Computed values

Crystal  Symmetry  Method  Remark  ΔEf [eV atom⁻¹]
Cs4Hg2PAs  P-6m2  DFT-PBEsol  -  -0.18
LaRh2NiB  P4/mmm  MACE-MPA-0 (machine-learned potential)  -  -0.62
SrPbCu2P2  P-3m1  DFT-r2SCAN  -  -0.51
Mg2In2O5  R3m  MACE-MPA-0 (machine-learned potential)  -  -2.13
K2Li2PtO4  C2/m  mBEEF  -  -1.55
BiScSb2S6  R3m  DFT (LDA)  -  -0.91
Cd2ZnSe3  Cc  DFT-PBEsol  -  -0.60
TaNi6Ga  P4/mmm  rev-vdW-DF2  -  -0.38
W2IrCo  I4/mmm  DFT (LDA)  -  -0.16
Cu2Ga2SSe3  C2  AM05  -  -0.45
Mo2Si  I4/mmm  r2SCAN-L  -  -0.10
ZrTaAl4  F-43m  rev-vdW-DF2  doubtful: it includes the strain energy of another functional's geometry  -0.34
TiCu3  P63/mmc  DFT-HSE06  doubtful: it includes the strain energy of another functional's geometry  0.07
YGaO2Te  P4mm  DFT (LDA)  -  -2.31
Ba2LaAgF8  I4/mmm  DFT-r2SCAN  -  -3.75
Cr3N  P6_322  DFT-r2SCAN  -  -0.08
LuAg2In  Fm-3m  SCAN  -  -0.38
Zn2SnGeN4  Pc  PET-MAD-S 1.6 (machine-learned potential)  -  -0.25
SrZrP2O8  P-3  DFT-PBEsol  -  -2.87
CoFe3Cu  P2/m  DFT-r2SCAN  -  0.08
RuRh  P-6m2  DFT-PBEsol  -  0.03
NbPd3  P63/mmc  WC  doubtful: it includes the strain energy of another functional's geometry  -0.44
CoSnSi  P2_1/m  AM05  -  -0.30
Mg2Nb2Se7  C2/m  r2SCAN+rVV10  -  -0.83
Ag2ZnPbTe4  I-4  GAM  -  -0.12
Nb2VMn3Al6  Imm2  DFT-r2SCAN  -  -0.19
In2SiSTe2  P3m1  DFT-HSE06  -  -0.13
Pt2SSe2Te  P3m1  DFT-HSE06  doubtful: it includes the strain energy of another functional's geometry  -0.43
orthorhombic InVO4  -  r2SCAN+D3(BJ)-ATM  -  -2.29
MgCd5S4Te2  Cm  LAK  doubtful: it includes the strain energy of another functional's geometry  -0.89
MgCdS2  Pc  DFT-PBEsol  -  -0.98
Cu2InBSe4  I-4  DFT-r2SCAN  -  -0.34